Computed values

Within PET-OMat-S (machine-learned potential), Na2InBiCl6 in R3, No. 146 is found to have a lowest ω_opt(Γ) (< 0 if imaginary) of 43.86 cm-1. montroydite (HgO) in Pnma (+1.5% uniaxial strain along [100]) was studied in PET-OMat-S+D3(BJ) (machine-learned potential), where its lowest ω_opt(Γ) (< 0 if imaginary) equals 40.47 cm-1. Within PET-MAD-S 1.6 (machine-learned potential), Cd6Si2NF in Fm-3m, No. 225 is found to have a lowest ω_opt(Γ) (< 0 if imaginary) of -98.24 cm-1. Within DFT-PBEsol, Ni2FeCo in I-4m2, No. 119 is found to have a lowest ω_opt(Γ) (< 0 if imaginary) of 216.0 cm-1.